Q: What does PBEsol, for the best-conducting or the mean polarisation give for Zr4P3Te (space group P-6m2) (wavelength: 633, thickness: 10) (remark: above a zero of ε1 at 0.78 eV that is too damped to count)?
A: The energy ħω_pl of the lowest plasma resonance (highest-conductivity or mean polarisation) is 18.15 eV.

Q: What does PBEsol, for the best-conducting or the mean polarisation give for Ba1 Be1 Ni1 P2 (space group I-4m2) (wavelength: 800, thickness: 10) (remark: above a zero of ε1 at 1.76 eV that is too damped to count)?
A: The energy ħω_pl of the lowest plasma resonance (highest-conductivity or mean polarisation) is 13.08 eV.

Q: What does r²SCAN, for the best-conducting or the mean polarisation give for Pb2 Pd1 (space group Fm-3m) (remark: above a zero of ε1 at 4.10 eV that is too damped to count)?
A: The energy ħω_pl of the lowest plasma resonance (highest-conductivity or mean polarisation) is 12.17 eV.

Q: What does r²SCAN, for the best-conducting or the mean polarisation give for SrCu2As2 (space group P4/nmm)?
A: The energy ħω_pl of the lowest plasma resonance (highest-conductivity or mean polarisation) is 14.71 eV.

Q: What does r²SCAN+rVV10, for the best-conducting or the mean polarisation give for Te1 Zr1 (space group P6<sub>3</sub>/mmc) (remark: above a zero of ε1 at 1.64 eV that is too damped to count)?
A: The energy ħω_pl of the lowest plasma resonance (highest-conductivity or mean polarisation) is 18.67 eV.

Q: What does r²SCAN+rVV10, for the best-conducting or the mean polarisation give for Ba1 P2 Pd2 (space group P4/mmm) (remark: above a zero of ε1 at 1.91 eV that is too damped to count)?
A: The energy ħω_pl of the lowest plasma resonance (highest-conductivity or mean polarisation) is 12.69 eV.

Q: What does r²SCAN, for the best-conducting or the mean polarisation give for Ag1 Al1 (space group P2<sub>1</sub>3) (remark: above a zero of ε1 at 0.78 eV that is too damped to count)?
A: The energy ħω_pl of the lowest plasma resonance (highest-conductivity or mean polarisation) is 12.83 eV.

Q: What does r²SCAN, for the best-conducting or the mean polarisation give for Mg4 Na1 Rh2 Sr3 (space group Pm) (wavelength: 633, thickness: 10)?
A: The energy ħω_pl of the lowest plasma resonance (highest-conductivity or mean polarisation) is 6.30 eV.

Q: What does r²SCAN, for the best-conducting or the mean polarisation give for C1 Mg5 Si2 Ti2 (space group P-3m1)?
A: The energy ħω_pl of the lowest plasma resonance (highest-conductivity or mean polarisation) is 14.40 eV.

Q: What does r²SCAN+rVV10, for the best-conducting or the mean polarisation give for Br2 C1 Ti2 (space group P-3m1)?
A: The energy ħω_pl of the lowest plasma resonance (highest-conductivity or mean polarisation) is 1.61 eV.

Q: What does r²SCAN, for the best-conducting or the mean polarisation give for Co1 P1 Sc1 (space group Pnma) (remark: above a zero of ε1 at 0.29 eV that is too damped to count)?
A: The energy ħω_pl of the lowest plasma resonance (highest-conductivity or mean polarisation) is 19.63 eV.

Task: estimate the PBEsol, for the best-conducting or the mean polarisation result for IrPtP (space group F-43m) (wavelength: 800, thickness: 10) (remark: above a zero of ε1 at 0.71 eV that is too damped to count).
Answer: energy ħω_pl of the lowest plasma resonance (highest-conductivity or mean polarisation) 21.70 eV